RhSbAs (space group P21/c), S on As's site | r2SCAN with HSE06 band edges (remark: further charges may be stable) | trap level E_t − E_v (+1/0): 0.58 eV | trap depth E_c − E_t (+1/0): 0.01 eV
hexagonal lanthanum oxide (space group P-3m1), O_i | PBE0 | trap level E_t − E_v (0/-2): 2.67 eV